Calculations on Cr replacing W (Cr_W) in tungstenite (WS2) [P6_3/mmc] with HSE06 (remark: unreliable, as a larger cell changes the relaxation energy greatly; this method missed its lab check on levels) yield a mean energy of the phonons coupled to hole capture by a centre of charge -1 of 24 meV.
With RPBE-D3//r2SCAN+rVV10, we obtain for CoCp(CO)2 adsorbed on α-cristobalite SiO2(101) with 2.4 OSiMe3 and 2.4 OH per nm² (coverage 0.61 per nm², intact) (remark: not checked against measurements; one of several forms of this termination) an adsorption energy (negative if bound) of -0.53 eV.